NiPdAuZn₃ (#139) by HSEsol -> computed band-gap energy 0.00 eV
BaPb₄S₅ (#71), in the unit cell of BaPb₄Se₅ by HSE06 -> computed band-gap energy 1.83 eV
U3RuRh2Sn3 (P-6) by PBEsol+SOC -> computed band-gap energy 0.00 eV
ZnIn2Se4 (P-42m) by PBEsol -> computed band-gap energy 0.88 eV [experimental value: ZnIn2Se4 (thiogallate, I-4): band gap 1.74 eV (300 K, indirect, optical)]
SnSc₂Te₄ (#166) by r2SCAN+rVV10 -> computed band-gap energy 0.00 eV
C₁₂H₁₆Cl₂AuN₄O₂ (#2), under biaxial strain of +1.6% in the (001) plane by HSE06+D3(BJ) -> computed band-gap energy 0.00 eV
C₁₄H₂₄N₂NiO₁₅P₄ (#15), at p = 1.5 GPa by M08-SO -> computed band-gap energy 6.56 eV
LaCrN2 (P3121) by PBEsol+DMFT -> computed band-gap energy 0.00 eV
InGeTe₃ (#162) by evGW0@r2SCAN -> computed band-gap energy 1.01 eV
CuFePb (P4/nmm), on the lattice of CuFeSb by rVV10 -> computed band-gap energy 0.00 eV
BSiAsN₄ (#146) by WC -> computed band-gap energy 3.72 eV
ordered W₀.₆Mo₀.₄N (#8), under biaxial strain of +1% in the (001) plane by LDA -> computed band-gap energy 0.00 eV